Simulation summary

PBEsol ΔSCF on r2SCAN+rVV10 geometries predicts that a W atom (in Cl3W; bonded to 3 Cl, and to 4 Ta of the surface) of the adsorbed product of the step WCl4* → WCl3* + Cl* (earlier: WCl5 dissociates at its bond to Cl) on uncovered (110) face of tantalum (θ = 0.81 nm⁻²) (remark: not checked against measurements; the product may have lower forms; less sure for a transition metal in a compound) has a XPS chemical shift of W 4f7/2 vs. W bonded to 6 F in WF₆(g) (adsorbate-free surface work function added) of -9.41 eV.
PBEsol ΔSCF on r2SCAN+rVV10 geometries gives a W atom (bonded to 5 Cl, and to O of the surface) of intact adsorbed WCl5 on Ru(0001) with a quarter monolayer of atomic oxygen adsorbed at hcp hollows in a (2×2) arrangement (θ = 0.99 nm⁻²) (remark: not checked against measurements; about the mean of a spin-split line; less sure for a transition metal in a compound) a XPS chemical shift of W 4f7/2 vs. W bonded to 6 F in WF₆(g) (adsorbate-free surface work function added) of -7.54 eV.
PBEsol ΔSCF on r2SCAN+rVV10 geometries predicts that a W atom (in C8H19N2OW; bonded to 2 N and O, and to 2 O of the surface) of the adsorbed product of the step O-W(NtBu)2(NMe2)* + H2O → O-W(NtBu)2(OH)* + HNMe2 (earlier: W(NtBu)2(NMe2)2 binds at O-H and loses NMe2 as HNMe2) on amorphous InGaZnO₄ with 6.9 OH groups/nm² (θ = 0.86 nm⁻²) (remark: not checked against measurements; one small patch, and a learned potential made the glass; the surface is metastable, as it has a lower form; the product may have lower forms; less sure for a transition metal in a compound) has a core-level W 4f7/2 binding-energy shift (relative to W bonded to 4 N in gaseous W(NtBu)2(NMe2)2) of 0.70 eV.
PBEsol ΔSCF on r2SCAN+rVV10 geometries gives a W atom (in Cl3HW; bonded to H and 3 Cl, and to 2 O of the surface) of the adsorbed product of the step O-WCl4* + AlHMe2 → O-WHCl3* + AlMe2Cl (earlier: WCl5 binds at O-H and loses Cl as HCl) on α-cristobalite SiO₂(101) slab with single (Q3) silanols at a coverage of 4.9 nm⁻² (θ = 0.61 nm⁻²) (remark: not checked against measurements; the product may have lower forms; less sure, as electrons probably drifted into a level that the hole pulls down; about the mean of a spin-split line; less sure for a transition metal in a compound) a ΔE_B(W 4f7/2) relative to W bound to 6 F in WF₆(g) of -5.14 eV.